* isolated Fe adatom on monolayer-H-covered diamond(111), one H bonded to each top C atom: r²SCAN+rVV10 distance to the nearest H atom (at the easiest hop's saddle) 2.26 Å, height above the clean surface's outermost atom (at the easiest hop's saddle) 2.04 Å, Bader charge (at the easiest hop's saddle) 0.03 e, magnitude of its Hirshfeld spin moment (at the easiest hop's saddle) 3.90 μB
* a single Zn adatom on θ-TaN(0001), with a full layer of NH in the places of the next N: rev-vdW-DF2 (remark: an idealized termination) distance to the nearest H atom (at its lowest site) 2.78 Å, height above the clean surface's outermost atom (at its lowest site) 2.20 Å, Bader charge (at its lowest site) 0.02 e, magnitude of its Hirshfeld spin moment (at its lowest site) 0.00 μB